Computed values

Formula	Space group	Case	Theory	Remark	Static dielectric constant	experiment
tetragonal Cs2PdBr4	#123	-	GGA-PBEsol	-	5.3	-
wurtzite CdS	-	-	GGA-PBE	doubtful	10.0	static permittivity 10
tetragonal LiInO2	-	+1.5% biaxial strain in the (001) plane	GGA-PBEsol	-	24.0	-
CaI2	Pnnm	+1.6% uniaxial strain along [010], other dimensions held	r²SCAN	-	7.3	-